First-principles data

crystal; case; functional; remark; density of states at the Fermi level in cation plane 7 [per eV per cation]; density of states at the Fermi level in cation plane 8 [per eV per cation]
a shorted capacitor of wurtzite Al0.75Y0.25N (0001) between C-ended TaC(111) electrodes; 8 cation planes thick, ordered alloy with zigzag chains of the rarer cation, rock-salt TaC strained to fit the film, abrupt single-domain model, planes counted from the interface that the polarization points away from; r2SCAN+rVV10; "not checked against measurements; the electrode is strained by up to 6.2%"; 0.0019; 0.0083